Task: estimate the RPBE on rescaled rev-vdW-DF2 geometries result for atomic boron incorporated interstitially just below the (100)-oriented Mo surface (B areal density 1.3 nm⁻², energetically preferred site between 2.15 and 4.3 Å deep) (remark: the same calculation in rev-vdW-DF2 missed its lab check on pure metals).
Answer: absorption energy (B taken from gaseous BH3 minus 3/2 H2, negative if exothermic) 0.42 eV and energy relative to B on the surface 2.50 eV

Task: estimate the r²SCAN+rVV10 on rescaled rev-vdW-DF2 geometries result for H absorbed interstitially beneath the Al-terminated (110) surface of γ-phase TiAl (indices of the four-atom cell, 1.5 H atoms/nm², most stable site 2.15 to 5 Å deep) (remark: the same calculation in rev-vdW-DF2 missed its lab check on pure metals; the slab may have a lower magnetic state).
Answer: absorption energy (H taken from gaseous ½ H2, negative if exothermic) -0.20 eV and energy relative to H on the surface 0.39 eV

Q: What does RPBE on rescaled rev-vdW-DF2 geometries give for subsurface B_i in PtSi(011) (Si termination) (axis convention b < a < c, θ(B) = 1.3 nm⁻², preferred site between 2.37 and 4.73 Å deep) (remark: the same calculation in rev-vdW-DF2 missed its lab check on pure metals; a host atom moved far off its site)?
A: The absorption energy (B taken from gaseous BH3 minus 3/2 H2, negative if exothermic) is 1.36 eV.

Task: estimate the rev-vdW-DF2 result for interstitial phosphorus just below the silicon-terminated (112) surface of tetragonal WSi$_{2}$ (P areal density 1.2 nm⁻², energetically preferred site between 2.15 and 4.3 Å deep) (remark: this method missed its lab check on pure metals; metastable, as a structure with a displaced host atom lies over 1 eV lower).
Answer: absorption energy (P taken from gaseous PH3 minus 3/2 H2, negative if exothermic) 5.31 eV and energy relative to P on the surface 6.41 eV

Task: estimate the BEEF-vdW on rescaled rev-vdW-DF2 geometries result for subsurface N_i in ScSi(010) (Sc termination) (cell axes with c < a < b, N density 1.7 nm⁻², best site 2.15 to 4.3 Å into the slab) (remark: the same calculation in rev-vdW-DF2 missed its lab check on pure metals; run without spin, though it may be magnetic).
Answer: absorption energy (N taken from gaseous NH3 minus 3/2 H2, negative if exothermic) 0.04 eV

Task: estimate the rev-vdW-DF2 result for interstitial O in the subsurface of Al/Ru-terminated RuAl(110) (most stable subsurface site within 2.15 Å of the surface, 1.3 O per nm²) (remark: this method missed its lab check on pure metals).
Answer: absorption energy (O taken from gaseous H2O minus H2, negative if exothermic) 1.22 eV and energy relative to O on the surface 2.05 eV

Q: What does BEEF-vdW on rescaled rev-vdW-DF2 geometries give for subsurface B interstitial in Si-terminated RhSi(011) with the MnP structure (axis convention b < a < c, θ(B) = 1.3 nm⁻², preferred site between 2.15 and 4.3 Å deep) (remark: the same calculation in rev-vdW-DF2 missed its lab check on pure metals)?
A: The absorption energy (B taken from gaseous BH3 minus 3/2 H2, negative if exothermic) is 0.33 eV and the energy relative to B on the surface is 0.14 eV.

Q: What does rev-vdW-DF2 give for subsurface interstitial F under the Ti(0001) surface (1.9 F atoms/nm², most stable site 2.15 to 4.3 Å deep) (remark: this method missed its lab check on pure metals; magnetic, but relaxed without spin)?
A: The absorption energy (F taken from gaseous HF minus ½ H2, negative if exothermic) is -1.23 eV and the energy relative to F on the surface is 1.69 eV.

Q: What does r²SCAN+rVV10 on rescaled rev-vdW-DF2 geometries give for interstitial H in the subsurface region of the Si/Ti-terminated C54 TiSi$_{2}$(131) surface (cell axes ordered a < b < c, 1.4 H/nm², most stable subsurface site (0–2.15 Å)) (remark: the same calculation in rev-vdW-DF2 missed its lab check on pure metals)?
A: The absorption energy (H taken from gaseous ½ H2, negative if exothermic) is 0.41 eV and the energy relative to H on the surface is 0.71 eV.

Task: estimate the r²SCAN+rVV10 on rescaled rev-vdW-DF2 geometries result for atomic fluorine incorporated interstitially just below the (110)-oriented Rh surface (most stable subsurface site within 2.15 Å of the surface, 1.6 F per nm²) (remark: the same calculation in rev-vdW-DF2 missed its lab check on pure metals; a host atom moved far off its site).
Answer: absorption energy (F taken from gaseous HF minus ½ H2, negative if exothermic) 3.86 eV and energy relative to F on the surface 4.23 eV

Task: estimate the RPBE on rescaled rev-vdW-DF2 geometries result for interstitial B in the subsurface of Al/Rh-terminated RhAl(110) (B areal density 1.3 nm⁻², energetically preferred site between 2.15 and 4.3 Å deep) (remark: the same calculation in rev-vdW-DF2 missed its lab check on pure metals).
Answer: absorption energy (B taken from gaseous BH3 minus 3/2 H2, negative if exothermic) 2.26 eV and energy relative to B on the surface 2.40 eV

Task: estimate the r²SCAN+rVV10 on rescaled rev-vdW-DF2 geometries result for atomic hydrogen incorporated interstitially just below the (111)-oriented Pt surface (H areal density 2.1 nm⁻², energetically preferred site between 2.15 and 4.3 Å deep).
Answer: absorption energy (H taken from gaseous ½ H2, negative if exothermic) 0.60 eV